DFT results

Formula, System, Functional, Remark, Mean bond length of Ti [Å], Shortest bond of Ti [Å], Effective coordination number of Ti, Largest displacement of Ti from its ideal site [Å], Mean bond length of Zr [Å], Shortest bond of Zr [Å]
coherent rutile TiO2/ZrO2 multilayer with periodic (100) stacking, "1 + 3 cation layers per period, relaxed at zero stress, P2", r²SCAN+rVV10, not checked against measurements, 1.902, 1.834, 4.4, 0.28, 2.097, 2.083